- perovskite BaTiO3:Bi,Sc (4 Bi_Ba + 4 Sc_Ti per 8 f.u.), quasi-random site occupation (one cell), zero-stress geometry: HSE06 on r²SCAN+rVV10 geometries (remark: not checked against measurements) energy with respect to 0.5 BaTiO3 + 0.5 BiScO3 in their perovskite phases 53.2 meV per formula unit